Computed values

bare Ru(0001), reaction MoO2Cl2 → MoO2Cl* + Cl* at a full inhibitor layer of butanal (bound by butanal → C4H7O* + ½ H2; 3.8 per nm²), 1.57 nm² cell, gas at 10 Pa
functional: transition-state theory on optB88-vdW//r2SCAN+rVV10
remark: not checked against measurements; from a constrained structure, not a true saddle; no saddle was found; the product can fall back, so it assumes a further step that takes 1 s; with estimated vibrations
log10 of the net turnover frequency in s⁻¹ at 400 °C, neglecting competing reactions: -3.3
log10 of the net turnover frequency in s⁻¹ at 550 °C, neglecting competing reactions: -5.1

H-capped silicon (100)-(2×1) surface, one H on each atom of the dimers, reaction MoO2(acac)2 → MoO2(acac)* + acac* (opening one of the surface's Si-Si bonds; MoO2(acac)2 = bis(acetylacetonato)dioxomolybdenum), surface cell area 2.36 nm², p = 10 Pa
functional: transition-state theory on r2SCAN+rVV10
remark: this method missed its lab check on sticking probabilities; a higher saddle may lie on the way; an unconfirmed saddle; other bonds change too; the product can fall back, so it assumes a further step that takes 1 s; with estimated vibrations
log10 of the net turnover frequency in s⁻¹ at 150 °C, neglecting competing reactions: -14.7
log10 of the net turnover frequency in s⁻¹ at 250 °C, neglecting competing reactions: -13.1
log10 of the net turnover frequency in s⁻¹ at 350 °C, neglecting competing reactions: -13.4
log10 of the net turnover frequency in s⁻¹ at 450 °C, neglecting competing reactions: -13.6